| Formula | Symmetry | Theory | Conduction-band effective mass [m₀] |
|---|---|---|---|
| GeO2 | I4/m, No. 87 | DFT-r2SCAN | 0.34 |
| Cs2InI5 | P4/mmm | DFT-r2SCAN | 0.43 |